Calculated properties

As1 In1, interstitial P atom; r²SCAN+rVV10 with HSE06 band edges + a hydrogenic model with r²SCAN's band mass (remark: a lower state may be missing; spin-orbit coupling matters here, and is left out; this method missed its lab check); E(+/0) - E_VBM: 0.42 eV; E_CBM - E(+/0): 0.00 eV
otherwise clean Si(001)-2×1, reaction Ge2H5* → GeH2* + GeH3* (decomposition of an adsorbed fragment; the group's GeH3 moves to a surface Si atom that is two bonds from its site, and its Ge atom bonds to a surface Si atom that is three or more bonds from its site) at the two atoms of one dimer (Si-Ge2H5 and Si-H), 2.36 nm² cell; r²SCAN+rVV10 (remark: not checked against measurements; the surface rearranged as it relaxed); ΔEr (product at best site found): -0.83 eV